formula  space group  theory  result
KBa(CO3)F  P-6m2  r²SCAN+rVV10  ΔEf -2.56 eV atom⁻¹
Sr3BeO4  P-43m  DFT-HSE06  theoretical E_gap 1.98 eV
LiBaBi  P63/mmc  DFT-HSE06  theoretical E_gap 1.09 eV
Ni12Al  R-3  DFT-r2SCAN  net spin moment 0.56 Bohr magnetons per atom
Lu2CuTiO6  P21/c  r²SCAN+U  theoretical direct band gap 1.10 eV
LuAcS3  Cmcm  DFT-HSE06  theoretical direct band gap 2.24 eV
Be2FeO3  Cm  DFT-r2SCAN  largest local moment 3.38 μB; μ0M 0.00 T; min(E_non-FM) − EFM -19 meV per magnetic atom
CeNi3In2  P6/mmm  DFT-PBE  K0 98 GPa